With r²SCAN, we obtain for Cu1 Hf1 Si4 Zr1 (space group Cmcm, #63) a modulus of elasticity in shear of 100 GPa and a Young's modulus of elasticity of 241 GPa.
Calculations on C4 Rh1 Sc3 (space group C2/m, #12) with r²SCAN yield a modulus of elasticity in shear of 126 GPa and a Young's modulus of elasticity of 309 GPa.
Calculations on Bi2OsO6 (space group C2/c) with r²SCAN yield a modulus of elasticity in shear of 41 GPa and a Young's modulus of elasticity of 109 GPa.
Calculations on Ni31 Si1 (space group I4/mmm, #139) with r²SCAN yield a modulus of elasticity in shear of 104 GPa and a Young's modulus of elasticity of 270 GPa.